First-principles data

r2SCAN+U gives Lu16Cu15CoO48 (P-1) a density ρ of 8.77 g/cm3 and a formation energy ΔEcp relative to the most competing phases of 72 meV atom⁻¹.
r2SCAN predicts that Au9Si2O8(NO3) (P1) has a density ρ of 9.01 g/cm3, a formation energy ΔEcp relative to the most competing phases of 230 meV atom⁻¹, an energy of cohesion of 3.95 eV/atom and a N(EF) of 0.15 per eV per atom.